| compound | case | theory | remark | ¹⁷O quadrupole coupling constant (C_Q) [MHz] |
|---|---|---|---|---|
| low-density amorphous structure of InGaZnO₄ at 4.75 grams per cubic centimetre | O atom (bonded to 1 In, 1 Ga and 1 Zn; 2.16 Å from the defect) at an O vacancy holding one H (charge +1; as H on metal; the missing O was bonded to 2 In and 1 Ga; nearest metals Ga at 1.7 Å, In at 2.1 Å, Zn at 3.3 Å, In at 3.4 Å and In at 3.6 Å) | HSE06 on r²SCAN geometries | such values missed their lab check; a learned potential made the glass; includes a lasting rearrangement of the glass | 4.25 |